First-principles data

1. Au2 Cs3 I1 [#71]: HSE06 hybrid DFT longest distance from Cs to its first shell of neighbours 3.873 Å
2. Cs3 Cu1 F6 [#2], external pressure of 4 GPa: HSE06 hybrid DFT longest distance from Cs to its first shell of neighbours 3.282 Å, change in volume -9.312 %
3. Cs2TlCl3 [Immm], +0.75% biaxial strain in the (001) plane: HSE06 hybrid DFT longest distance from Cs to its first shell of neighbours 3.550 Å, strain normal to the (001) plane -0.649 %
4. Cs5H3F2 [C2/m], -2.4% biaxial strain in the (001) plane: r2SCAN meta-GGA longest distance from Cs to its first shell of neighbours 3.175 Å, strain normal to the (001) plane 1.733 %